DFT results

BaB2O2F4 (space group C2); HSE; E<sub>f</sub> -3.20 eV per atom
antiperovskite Sr3SnO (space group Pm-3m); GGA-PBE; cell volume per atom 27.7 Å³ per atom